Simulation summary

Cd2TiGeO6 in P21/c / HSE / computed energy gap 3.60 eV
rhombohedral cesium scandium telluride (CsScTe$_2$) in R$\bar{3}$m / HSE / net magnetization 0.00 μB per atom
trigonal Dy$_4$O$_5$S in P$\bar{3}$m1 / r²SCAN / E$_{form}$ -3.71 eV atom⁻¹
La6Cu5Sb8 in I-4 / GGA-PBEsol / shear elastic modulus 46 GPa / elastic modulus 114 GPa
rhombohedral Ag$_3$InSb$_2$S$_6$ in R3 / HSE / computed direct gap E$_g$^dir 2.05 eV
orthorhombic LuNiIn$_2$ intermetallic in Cmcm, (130)-oriented surface, spin-restricted / r²SCAN / surface formation energy 1.12 J/m^2
monoclinic tantalum rhenium oxide (TaReO$_6$) in P2$_1$ / HSE / computed direct gap E$_g$^dir 2.32 eV
TcSi15N32 in R-3 / r²SCAN / maximum local moment m$_{max}$ 1.70 μB / saturation magnetic polarisation J$_s$ 0.00 T / energy of the lowest non-ferromagnetic order relative to the ferromagnetic state -2 meV per magnetic atom
tetragonal Zr$_3$GeO$_8$ in I$\bar{4}$2m, start: r²SCAN / G₀W₀@r²SCAN / minimum over k of E$_c$(k) − E$_v$(k) in r2SCAN-based G0W0 6.35 eV / lowest direct bandgap relative to the fundamental bandgap (one-shot GW from r2SCAN) 0.21 eV
tetragonal strontium lanthanum aluminum oxide (SrLa$_3$Al$_4$O$_{12}$) in P4/mmm, neutral vacant oxygen site / r²SCAN / change in net spin moment caused by a single vacancy -2.24 μB
hexagonal Mo$_3$Fe$_3$GeP$_2$ in P$\bar{6}$2m / r²SCAN / maximum local moment m$_{max}$ 2.06 μB / saturation magnetic polarisation J$_s$ 0.00 T / magnitude of the spin polarisation of the Fermi-level density of states 0.00 % / energy of the lowest non-ferromagnetic order relative to the ferromagnetic state -57.6 meV per magnetic atom
Ni2GeO4 in Fd-3m / r²SCAN+U+rVV10 / maximum local moment m$_{max}$ 1.70 μB / saturation magnetic polarisation J$_s$ 0.00 T / energy of the lowest non-ferromagnetic order relative to the ferromagnetic state -3 meV per magnetic atom; vs experiment: ordered moment = 2.2 μB (spinel, for Ni, neutron diffraction)